| formula | space group | theory | result |
|---|---|---|---|
| Cu2SnSe2S | Cmc2_1, #36 | r²SCAN | mean phonon frequency (Cu) 117 cm-1; mean phonon frequency (Sn) 131 cm-1; mean phonon frequency (Se) 153 cm-1; mean phonon frequency (S) 244 cm-1 |
| Mn2Co3Ga | P-3m1, #164 | r²SCAN | mean phonon frequency (Mn) 235 cm-1; mean phonon frequency (Co) 217 cm-1; mean phonon frequency (Ga) 192 cm-1 |
| Sn3S4 | C2/m | r²SCAN+rVV10 | mean phonon frequency (Sn) 101 cm-1; mean phonon frequency (S) 210 cm-1 |
| I2O5 | P21/c | r²SCAN+rVV10 | mean phonon frequency (I) 191 cm-1; mean phonon frequency (O) 397 cm-1 |
| Sr3CaMnO6 | R-3c, #167 | r²SCAN+U | mean phonon frequency (Sr) 147 cm-1; mean phonon frequency (Ca) 266 cm-1; mean phonon frequency (Mn) 329 cm-1; mean phonon frequency (O) 386 cm-1 |
| Rb2ZnGeSe4 | I-42m, #121 | r²SCAN+rVV10 | mean phonon frequency (Rb) 85 cm-1; mean phonon frequency (Zn) 135 cm-1; mean phonon frequency (Ge) 201 cm-1; mean phonon frequency (Se) 135 cm-1 |
| BaCa5Te6 | C2/m, #12 | r²SCAN+rVV10 | mean phonon frequency (Ba) 94 cm-1; mean phonon frequency (Ca) 152 cm-1; mean phonon frequency (Te) 91 cm-1 |
| marcasite LiO2 | Pnnm, #58 | r²SCAN | mean phonon frequency (Li) 355 cm-1; mean phonon frequency (O) 409 cm-1 |